{"compound": "Sc2SbBi", "space_group": "R-3m, No. 166", "system": "neutral Bi on the Sb site, 28-atom cell", "method": "rev-vdW-DF2", "density of electronic states g(E) within roughly 0.4 eV on either side of the Fermi level [states/eV per atom]": 0.228}
{"compound": "AuInSn", "space_group": "Cm, No. 8", "system": "substitutional Cd on the In site (site 2 of 4), 1 in 12", "method": "TM", "density of electronic states g(E) within roughly 0.4 eV on either side of the Fermi level [states/eV per atom]": 0.376}